Cd3Zn2SeTe4 [R3m, no. 160] by PET-MAD-S 1.6 (machine-learned potential) => mean atomic volume 31.2 A^3/atom
YSc4AlN6 [C2/m] by HSE06 => calculated maximum gap around the Fermi energy 1.252 eV, calculated HOMO-LUMO energy gap ΔEHL 1.252 eV
Mg2TaPd9 [P4/mmm, no. 123], Vac_Pd[0] (site 1 of 4), 24-atom cell, chemical potentials of the pure elements by r2SCAN => formation energy E_f 1.86 eV
TaRh2Al [I4/mmm, no. 139], Al_Rh[0], 32-atom cell, chemical potentials of the pure elements by r2SCAN => formation energy E_f 1.86 eV
La6Ir2PtNi [R3, no. 146], Cu_Pt, 1-in-4 replacement by r2SCAN => unit cell dimension a 7.197 Å, lattice parameter c 19.81 Å, average distance from the dopant site to its 7 nearest neighbors 2.987 Å, lattice volume change on a per-atom basis -0.688 %
BaCa3Pd [P63/mmc], (10-10) surface, 21.1 Å film by PBEsol => electron work function 2.55 eV
Cs3K2AuAs2 (11-20) [R-3m, no. 166], 14.9 Å thick film by HISS => E_vac − E_VBM 2.43 eV
MgZn5STe4Se [Pm] by r2SCAN => formation energy from the elements -0.73 eV per atom
TaNiGa [P-62m] by PBEsol+DMFT => max. long-lived d moment (PM state) 0.053 Bohr magnetons, maximum equal-time d-shell moment 1.052 Bohr magnetons, quasiparticle mass enhancement 1/Z 1.115
BaRu2O6 [P-31m], (11-20) surface, 10.6 Å film by PBEsol => electronic DOS in a window of about ±0.2 eV centered on the Fermi energy 0.539 states/eV per atom
Ti2Nb2MoNi [P4mm, no. 99] by PBEsol => mean atomic volume 15.4 A^3/atom
MoSn3S4Te4 [Cm, no. 8], Mo_Te[0] (3-fold site), 24-atom simulation cell by PBEsol => electronic DOS in a window of about ±0.4 eV centered on the Fermi energy 0.436 states/eV per atom
YPt2In [P2_1/m, no. 11] by PBEsol (remark: without LO-TO splitting) => highest Γ-point phonon frequency 179 cm-1
BaSrPt [F-43m], (110) surface, 21.0 Å film by LDA => electron work function 2.66 eV
Pt2B [Pnnm] by HSE06 (remark: doubtful: it includes the strain energy of another functional's geometry) => formation energy from the elements -0.37 eV per atom
CaY2Pd (110) [P4/mmm, no. 123], 10.0 Å thick film by MACE-MPA-0 (machine-learned potential) => surface energy 0.61 J/m2